Simulation summary

C2H8Hg3NSb3Se8 (space group Aem2, no. 39)
functional: r2SCAN+rVV10
nearest-neighbour bond length d(N–H): 1.03 angstrom
nearest-neighbour bond length d(H–C): 1.09 angstrom
nearest-neighbour bond length d(H–Se): 2.51 angstrom
nearest-neighbour bond length d(Sb–Se): 2.55 angstrom
nearest-neighbour bond length d(Hg–Se): 2.62 angstrom

BaAg4Sb3 (space group P4/mmm, no. 123)
functional: r2SCAN+rVV10
nearest-neighbour bond length d(Ag–Sb): 2.81 angstrom
nearest-neighbour bond length d(Ba–Sb): 3.70 angstrom

BaSrPb2Br8 (space group Pmmm)
functional: r2SCAN+rVV10
nearest-neighbour bond length d(Sr–Br): 3.16 angstrom
nearest-neighbour bond length d(Pb–Br): 3.17 angstrom
nearest-neighbour bond length d(Ba–Br): 3.26 angstrom

RaLa2ZnS5 (space group I4/mcm, no. 140)
functional: r2SCAN+rVV10
nearest-neighbour bond length d(Zn–S): 2.30 angstrom
nearest-neighbour bond length d(La–S): 2.83 angstrom
nearest-neighbour bond length d(Ra–S): 3.43 angstrom

LaNi5P3 (space group Cmcm)
functional: DFT (r2SCAN)
nearest-neighbour bond length d(Ni–P): 2.16 angstrom
nearest-neighbour bond length d(La–P): 3.08 angstrom

YHfPt2 (space group P21/m)
functional: DFT (r2SCAN)
nearest-neighbour bond length d(Hf–Pt): 2.65 angstrom
nearest-neighbour bond length d(Y–Pt): 2.94 angstrom

Ti3FeCo4 (space group P4/mmm, no. 123)
functional: DFT (r2SCAN)
nearest-neighbour bond length d(Fe–Co): 2.50 angstrom
nearest-neighbour bond length d(Ti–Co): 2.57 angstrom

BaPt4Ge4 (space group I4/m)
functional: DFT (r2SCAN)
nearest-neighbour bond length d(Pt–Ge): 2.47 angstrom
nearest-neighbour bond length d(Ba–Pt): 3.39 angstrom

Cu5Au2Zn4 (space group C2/m)
functional: DFT (r2SCAN)
nearest-neighbour bond length d(Cu–Zn): 2.55 angstrom
nearest-neighbour bond length d(Cu–Au): 2.60 angstrom

Y3IrPt2Sn3 (space group P-62m)
functional: DFT (r2SCAN)
nearest-neighbour bond length d(Ir–Sn): 2.76 angstrom
nearest-neighbour bond length d(Pt–Sn): 2.83 angstrom
nearest-neighbour bond length d(Y–Ir): 3.02 angstrom

Y2CrPt4Ge3 (space group P-4m2, no. 115)
functional: DFT (r2SCAN)
nearest-neighbour bond length d(Pt–Ge): 2.39 angstrom
nearest-neighbour bond length d(Cr–Pt): 2.54 angstrom
nearest-neighbour bond length d(Y–Ge): 3.18 angstrom

Pb2OsO5(OH) (space group Cm, no. 8)
functional: DFT (r2SCAN)
nearest-neighbour bond length d(O–H): 0.98 angstrom
nearest-neighbour bond length d(Os–O): 1.74 angstrom
nearest-neighbour bond length d(Pb–O): 2.45 angstrom

K2SrZrSe4 (space group P2/m, no. 10)
functional: r2SCAN+rVV10
nearest-neighbour bond length d(Zr–Se): 2.69 angstrom
nearest-neighbour bond length d(Sr–Se): 3.02 angstrom
nearest-neighbour bond length d(K–Se): 3.17 angstrom

Cs2LaPaS4 (space group P2/m, no. 10)
functional: r2SCAN+rVV10
nearest-neighbour bond length d(Pa–S): 2.80 angstrom
nearest-neighbour bond length d(La–S): 2.90 angstrom
nearest-neighbour bond length d(Cs–S): 3.45 angstrom

Rh2NbIn (space group Fm-3m, no. 225)
functional: DFT (r2SCAN)
nearest-neighbour bond length d(Rh–In): 2.76 angstrom
nearest-neighbour bond length d(Rh–Nb): 2.76 angstrom

Cu2AsO4 (space group I41/amd, no. 141)
functional: r2SCAN+U
nearest-neighbour bond length d(As–O): 1.71 angstrom
nearest-neighbour bond length d(Cu–O): 2.02 angstrom

NaCaTiCl6 (space group C2/c, no. 15)
functional: r2SCAN+U+rVV10
nearest-neighbour bond length d(Ti–Cl): 2.43 angstrom
nearest-neighbour bond length d(Ca–Cl): 2.70 angstrom
nearest-neighbour bond length d(Na–Cl): 2.79 angstrom

Cs2CoMnSe4 (space group C2/c, no. 15)
functional: r2SCAN+rVV10
nearest-neighbour bond length d(Co–Se): 2.33 angstrom
nearest-neighbour bond length d(Mn–Se): 2.38 angstrom
nearest-neighbour bond length d(Cs–Se): 3.56 angstrom

ZnNpO4 (space group Cmmm, no. 65)
functional: DFT (r2SCAN)
nearest-neighbour bond length d(Np–O): 1.91 angstrom
nearest-neighbour bond length d(Zn–O): 1.97 angstrom

Rb3Se2S (space group P-62m)
functional: r2SCAN+rVV10
closest S–S contact distance: 2.13 angstrom
closest Se–Se contact distance: 2.41 angstrom
nearest-neighbour bond length d(Rb–S): 3.33 angstrom

Ra3Si4P6 (space group P21/m)
functional: r2SCAN+rVV10
nearest-neighbour bond length d(Si–P): 2.24 angstrom
nearest-neighbour bond length d(Ra–P): 3.25 angstrom

InNbF6 (space group R-3m, no. 166)
functional: DFT (r2SCAN)
nearest-neighbour bond length d(Nb–F): 1.91 angstrom
nearest-neighbour bond length d(In–F): 2.91 angstrom

Ba3In4Ge4 (space group Immm, no. 71)
functional: DFT (r2SCAN)
closest Ge–Ge contact distance: 2.60 angstrom
nearest-neighbour bond length d(In–Ge): 2.87 angstrom
nearest-neighbour bond length d(Ba–Ge): 3.38 angstrom

Na2NpTi2S6 (space group C2/m, no. 12)
functional: DFT (r2SCAN)
nearest-neighbour bond length d(Ti–S): 2.47 angstrom
nearest-neighbour bond length d(Np–S): 2.69 angstrom
nearest-neighbour bond length d(Na–S): 2.81 angstrom

AgIr2F11 (space group I4/mcm, no. 140)
functional: DFT (r2SCAN)
nearest-neighbour bond length d(Ir–F): 1.84 angstrom
nearest-neighbour bond length d(Ag–F): 2.53 angstrom

BiSb3 (space group R-3m, no. 166)
functional: r2SCAN+rVV10
closest Sb–Sb contact distance: 2.91 angstrom
nearest-neighbour bond length d(Bi–Sb): 3.00 angstrom

Ta3PtN (space group Cmcm, no. 63)
functional: DFT (r2SCAN)
nearest-neighbour bond length d(Ta–N): 2.15 angstrom
nearest-neighbour bond length d(Ta–Pt): 2.73 angstrom

NH4At2 (space group P42/nmc, no. 137)
functional: r2SCAN+rVV10
nearest-neighbour bond length d(N–H): 1.03 angstrom
nearest-neighbour bond length d(H–At): 2.73 angstrom

YbAuAl (space group Pnma, no. 62)
functional: DFT (r2SCAN)
nearest-neighbour bond length d(Au–Al): 2.64 angstrom
nearest-neighbour bond length d(Yb–Au): 3.00 angstrom

TlTbS2 (space group R-3m, no. 166)
functional: r2SCAN+rVV10
nearest-neighbour bond length d(Tb–S): 2.76 angstrom
nearest-neighbour bond length d(Tl–S): 3.21 angstrom

Zr4Zn3In (space group P4/mmm)
functional: DFT (r2SCAN)
nearest-neighbour bond length d(Zr–Zn): 2.87 angstrom
nearest-neighbour bond length d(Zr–In): 3.10 angstrom

Sc3HfRu4 (space group R-3m, no. 166)
functional: DFT (r2SCAN)
nearest-neighbour bond length d(Hf–Ru): 2.74 angstrom
nearest-neighbour bond length d(Sc–Ru): 2.75 angstrom